Simulation summary

formula; case; method; remark; result
reaction Ru(CH3C(CH2)CC(CH2)CH3)(EtCp)* → Ru(EtCp)* + CH3C(CH2)CC(CH2)CH3* on Ru(10-11); -; harmonic transition-state theory on RPBE//rev-vdW-DF2; -; "log10 of the forward rate constant in s⁻¹ (200 °C) 10.0; log10 of the forward rate constant in s⁻¹ (300 °C) 10.6; log10 of the forward rate constant in s⁻¹ (400 °C) 11.0; log10 of the backward rate constant in s⁻¹ (300 °C, per site at unit coverages) 0.2"
the reaction Al(hfac)I2* → Al(hfac)I* + I* on Al-terminated θ-CuAl2(001); hfac: hexafluoroacetylacetonate; harmonic transition-state theory on r2SCAN+rVV10//rev-vdW-DF2; "the same calculation in rev-vdW-DF2 missed its lab check on barriers; an adsorbate has partly split; an earlier saddle may be higher"; "log10 of the forward rate constant in s⁻¹ (200 °C) 13.0; log10 of the forward rate constant in s⁻¹ (300 °C) 12.9; log10 of the forward rate constant in s⁻¹ (400 °C) 12.8"
decomposition of adsorbed SiIN(C(CH3)(NCH3))(CH3) to adsorbed SiN(C(CH3)(NCH3))(CH3) and adsorbed I over the Co/Si-terminated (100) surface of CoSi; -; harmonic transition-state theory on RPBE//rev-vdW-DF2; "an adsorbate has partly split; close to its periodic image, so may depend on the cell's size"; "log10 of the forward rate constant in s⁻¹ (200 °C) 8.8; log10 of the forward rate constant in s⁻¹ (300 °C) 9.5; log10 of the forward rate constant in s⁻¹ (400 °C) 10.1"
cleavage of chlorine from surface-bound SiCl4, with SiCl3 and Cl both staying adsorbed, on C54-TiSi2(111) terminated by silicon; -; harmonic transition-state theory on rev-vdW-DF2; this method missed its lab check on barriers; "log10 of the forward rate constant in s⁻¹ (200 °C) 6.1; log10 of the forward rate constant in s⁻¹ (300 °C) 7.2; log10 of the forward rate constant in s⁻¹ (400 °C) 8.0; log10 of the backward rate constant in s⁻¹ (300 °C, per site at unit coverages) 0.5; log10 of the reaction probability per collision from the gas (300 °C) -5.6"
cleavage of fluorine from surface-bound AlHF, with AlH and F both staying adsorbed, on RuAl(100) terminated by aluminum; -; harmonic transition-state theory on rev-vdW-DF2; this method missed its lab check on barriers; "log10 of the forward rate constant in s⁻¹ (200 °C) 7.0; log10 of the forward rate constant in s⁻¹ (300 °C) 8.0; log10 of the forward rate constant in s⁻¹ (400 °C) 8.8; log10 of the backward rate constant in s⁻¹ (300 °C, per site at unit coverages) 9.9"
Ta(NH)I* → Ta(HI)N* on the N-terminated ε-TaN(10-11) surface; -; harmonic transition-state theory on rev-vdW-DF2; "this method missed its lab check on barriers; only an estimate, as no saddle converged"; "log10 of the forward rate constant in s⁻¹ (200 °C) -12.5; log10 of the forward rate constant in s⁻¹ (300 °C) -7.9; log10 of the forward rate constant in s⁻¹ (400 °C) -4.7; log10 of the backward rate constant in s⁻¹ (300 °C) 8.7"
CH3CCH2N(CH3)CH3* dissociation to CH3CCHN(CH3)CH3* + H* on the NiAl(110) surface exposing both Al and Ni; -; harmonic transition-state theory on rev-vdW-DF2; this method missed its lab check on barriers; "log10 of the forward rate constant in s⁻¹ (200 °C) 8.6; log10 of the forward rate constant in s⁻¹ (300 °C) 9.4; log10 of the forward rate constant in s⁻¹ (400 °C) 10.0; log10 of the backward rate constant in s⁻¹ (300 °C, per site at unit coverages) 6.5"
the reaction C2H5* → CH3* + CH2* on Ni/Si-terminated NiSi(010) (axes b < a < c); -; harmonic transition-state theory on optB88-vdW//rev-vdW-DF2; the same calculation in rev-vdW-DF2 missed its lab check on barriers; "log10 of the forward rate constant in s⁻¹ (200 °C) -9.8; log10 of the forward rate constant in s⁻¹ (300 °C) -5.9; log10 of the forward rate constant in s⁻¹ (400 °C) -3.2; log10 of the backward rate constant in s⁻¹ (300 °C, per site at unit coverages) -9.6"
elementary step NH3(ads) + Cl(ads) → NH2(ads) + HCl(ads) on the Si-terminated (10-12) surface of TaSi2; -; harmonic transition-state theory on r2SCAN+rVV10//rev-vdW-DF2; the same calculation in rev-vdW-DF2 missed its lab check on barriers; "log10 of the forward rate constant in s⁻¹ (200 °C, per site at unit coverages) 0.0; log10 of the forward rate constant in s⁻¹ (300 °C, per site at unit coverages) 2.4; log10 of the forward rate constant in s⁻¹ (400 °C, per site at unit coverages) 4.0; log10 of the backward rate constant in s⁻¹ (300 °C, per site at unit coverages) 7.4"
fragmentation of surface-bound CH3NH2 into surface-bound CH3 and NH2 on the silicon-terminated (10-11) face of MoSi2 in its hexagonal form; -; harmonic transition-state theory on RPBE//rev-vdW-DF2; -; "log10 of the forward rate constant in s⁻¹ (200 °C) -9.8; log10 of the forward rate constant in s⁻¹ (300 °C) -5.8; log10 of the forward rate constant in s⁻¹ (400 °C) -3.0; log10 of the backward rate constant in s⁻¹ (300 °C, per site at unit coverages) -14.8; log10 of the reaction probability per collision from the gas (300 °C) -18.0"
the reaction CH3CO* → CH3C* + O* on Ru/Si-terminated CsCl-type RuSi(110); -; harmonic transition-state theory on RPBE//rev-vdW-DF2; -; "log10 of the forward rate constant in s⁻¹ (200 °C) -3.6; log10 of the forward rate constant in s⁻¹ (300 °C) -0.9; log10 of the forward rate constant in s⁻¹ (400 °C) 1.0; log10 of the backward rate constant in s⁻¹ (300 °C, per site at unit coverages) 1.3"
the reaction C2H5* → CH3* + CH2* on Sc/Si-terminated ScSi(010) (axes c < a < b); -; harmonic transition-state theory on rev-vdW-DF2; this method missed its lab check on barriers; "log10 of the forward rate constant in s⁻¹ (200 °C) -6.9; log10 of the forward rate constant in s⁻¹ (300 °C) -3.2; log10 of the forward rate constant in s⁻¹ (400 °C) -0.6"
SiHOC(CH3)(CHC(CH3)(O))(a) → SiOC(CH3)(CHC(CH3)(O))(a) + H(a) on CoSi2 (111) with Si termination; -; harmonic transition-state theory on optB88-vdW//rev-vdW-DF2; the same calculation in rev-vdW-DF2 missed its lab check on barriers; "log10 of the forward rate constant in s⁻¹ (200 °C) 2.7; log10 of the forward rate constant in s⁻¹ (300 °C) 4.6; log10 of the forward rate constant in s⁻¹ (400 °C) 5.9; log10 of the backward rate constant in s⁻¹ (300 °C, per site at unit coverages) 5.6"
Ir–F bond cleavage in adsorbed IrF on Ir(211), leaving Ir* and F*; -; harmonic transition-state theory on r2SCAN+rVV10//rev-vdW-DF2; the same calculation in rev-vdW-DF2 missed its lab check on barriers; "log10 of the forward rate constant in s⁻¹ (200 °C) 3.8; log10 of the forward rate constant in s⁻¹ (300 °C) 5.4; log10 of the forward rate constant in s⁻¹ (400 °C) 6.4; log10 of the backward rate constant in s⁻¹ (300 °C, per site at unit coverages) 8.7"
MoO(HCl)(NH2)Cl2* → MoO(NH2)Cl2* + HCl* on the Mo/N-terminated β-Mo2N(001) surface; -; harmonic transition-state theory on rev-vdW-DF2; "this method missed its lab check on barriers; the saddle is mainly another motion than the bond's breaking"; "log10 of the forward rate constant in s⁻¹ (200 °C) 6.5; log10 of the forward rate constant in s⁻¹ (300 °C) 7.9; log10 of the forward rate constant in s⁻¹ (400 °C) 8.9; log10 of the backward rate constant in s⁻¹ (300 °C, per site at unit coverages) 6.8"
reaction NH3* + Br* → NH2* + HBr* on the Mo(321) surface; -; harmonic transition-state theory on rev-vdW-DF2; "this method missed its lab check on barriers; only an estimate, as no saddle converged"; "log10 of the forward rate constant in s⁻¹ (200 °C, per site at unit coverages) -2.7; log10 of the forward rate constant in s⁻¹ (300 °C, per site at unit coverages) 0.0; log10 of the forward rate constant in s⁻¹ (400 °C, per site at unit coverages) 1.9; log10 of the backward rate constant in s⁻¹ (300 °C, per site at unit coverages) 11.7"
the reaction CH3O* → HCHO* + H* on Rh(211); -; harmonic transition-state theory on rev-vdW-DF2; this method missed its lab check on barriers; "log10 of the forward rate constant in s⁻¹ (200 °C) 7.6; log10 of the forward rate constant in s⁻¹ (300 °C) 8.5; log10 of the forward rate constant in s⁻¹ (400 °C) 9.1; log10 of the backward rate constant in s⁻¹ (300 °C, per site at unit coverages) 6.5"
the reaction Ni(CH3N(CH2)CH2CH(CH3)O)(dmap)* → Ni(dmap)* + CH3N(CH2)CH2CH(CH3)O* on Ni-terminated δ-Ni2Si(100) (axes b < a < c); dmap: 1-dimethylamino-2-propoxide; harmonic transition-state theory on rev-vdW-DF2; "this method missed its lab check on barriers; the saddle has no imaginary mode on a rigid slab"; "log10 of the forward rate constant in s⁻¹ (200 °C) 5.0; log10 of the forward rate constant in s⁻¹ (300 °C) 6.5; log10 of the forward rate constant in s⁻¹ (400 °C) 7.5; log10 of the backward rate constant in s⁻¹ (300 °C, per site at unit coverages) -1.2"
reaction cyclo[CH2CH2CH2CH2CHCH]* → cyclo[CH2CH2CH2CHCHCH]* + H* on Al-terminated γ-TiAl(110); -; harmonic transition-state theory on rev-vdW-DF2; this method missed its lab check on barriers; "log10 of the forward rate constant in s⁻¹ (200 °C) 1.7; log10 of the forward rate constant in s⁻¹ (300 °C) 3.5; log10 of the forward rate constant in s⁻¹ (400 °C) 4.9; log10 of the backward rate constant in s⁻¹ (300 °C, per site at unit coverages) 2.3; log10 of the reaction probability per collision from the gas (300 °C) -7.8"
the reaction SiN(C(CH3)(NCH3))(CH3)* → Me-amd* + Si* on Si-terminated NiSi2(111); Me-amd: N,N'-dimethylacetamidinate; harmonic transition-state theory on optB88-vdW//rev-vdW-DF2; the same calculation in rev-vdW-DF2 missed its lab check on barriers; "log10 of the forward rate constant in s⁻¹ (200 °C) 8.6; log10 of the forward rate constant in s⁻¹ (300 °C) 9.5; log10 of the forward rate constant in s⁻¹ (400 °C) 10.1; log10 of the backward rate constant in s⁻¹ (300 °C, per site at unit coverages) 5.6"
surface reaction SiI2* → SiI* + I* on the Si-terminated PtSi(011) surface (axes b < a < c); -; harmonic transition-state theory on r2SCAN+rVV10//rev-vdW-DF2; the same calculation in rev-vdW-DF2 missed its lab check on barriers; "log10 of the forward rate constant in s⁻¹ (200 °C) 12.2; log10 of the forward rate constant in s⁻¹ (300 °C) 12.2; log10 of the forward rate constant in s⁻¹ (400 °C) 12.2; log10 of the backward rate constant in s⁻¹ (300 °C, per site at unit coverages) 6.6; log10 of the reaction probability per collision from the gas (300 °C) 0.0"
COH(ads) → OH(ads) + C(ads) on mixed-terminated (Al/Rh) RhAl(110); -; harmonic transition-state theory on RPBE//rev-vdW-DF2; -; "log10 of the forward rate constant in s⁻¹ (200 °C) 1.6; log10 of the forward rate constant in s⁻¹ (300 °C) 3.6; log10 of the forward rate constant in s⁻¹ (400 °C) 4.9; log10 of the backward rate constant in s⁻¹ (300 °C, per site at unit coverages) 9.5"
reaction Cu(hfac)2* → Cu(CF3C(O)CC(CF3)O)(hfac)* + H* on Cu(111); hfac: hexafluoroacetylacetonate; harmonic transition-state theory on rev-vdW-DF2; "this method missed its lab check on barriers; the barrier may be too low, as DFT didn't follow the whole path"; "log10 of the forward rate constant in s⁻¹ (200 °C) 1.7; log10 of the forward rate constant in s⁻¹ (300 °C) 3.6; log10 of the forward rate constant in s⁻¹ (400 °C) 5.0; log10 of the backward rate constant in s⁻¹ (300 °C, per site at unit coverages) 6.2; log10 of the reaction probability per collision from the gas (300 °C) -0.2"
reaction W((CH3)3CN)* → W* + (CH3)3CN* on Si-terminated tetragonal WSi2(112); -; harmonic transition-state theory on optB88-vdW//rev-vdW-DF2; "the same calculation in rev-vdW-DF2 missed its lab check on barriers; no saddle was found on the path"; "log10 of the forward rate constant in s⁻¹ (200 °C) -1.6; log10 of the forward rate constant in s⁻¹ (300 °C) 0.9; log10 of the forward rate constant in s⁻¹ (400 °C) 2.7; log10 of the backward rate constant in s⁻¹ (300 °C, per site at unit coverages) 9.7"